formula & system & functional & remark & log10(R_Ru(0001)/R_SiO$_{2}$) for uptake at 150 °C & log10(R_Ru(0001)/R_SiO$_{2}$) for uptake at 250 °C & log10(R_Ru(0001)/R_SiO$_{2}$) for uptake at 350 °C \\
\hline
clean Ru(0001) surface versus an a-SiO$_{2}$ surface with 4.1 OH groups per nm² & initial uptake of bis(diethylamino)silane after the inhibitor aniline (100 Pa; a full layer wherever it stays), at 10 Pa precursor & transition-state theory on optB88-vdW//r2SCAN+rVV10 (no better than guessing on published processes) & r2SCAN+rVV10 missed its lab check on sticking probabilities; first steps on ideal surfaces, not a film's selectivity; one patch of a glass that a learned potential made; the reference surface relaxed to a lower form; the slab has a lower form; this approach missed its lab check on selectivity; uptake on Ru(0001) may be too high & 0.0 & 0.0 & 0.3 \\